DFT results

r2SCAN meta-GGA predicts that Ru$_{2}$CuO$_{6}$ [P321, trigonal] has a theoretical band gap of 0.00 eV. r2SCAN meta-GGA predicts that BaNiCrS3 [Cmcm] has a plasma frequency of 1.38 eV, a rms Fermi velocity of 1.94 ×10⁵ m/s, a resistivity times mean free path of 54.9 ×10⁻¹⁶ Ω m², a lowest plasma frequency of 0.66 eV, a highest plasma frequency of 1.88 eV and a resistivity times mean free path along best axis of 33.2 ×10⁻¹⁶ Ω m².